Computed values

Ba2ZrSnO6 [Fm-3m]
functional: HSE06
remark: doubtful: the cell and its end members may not have kept one structure
energy relative to the composition-weighted average of BaSnO3 and BaZrO3 in their Pm-3m forms: -23.66 meV per atom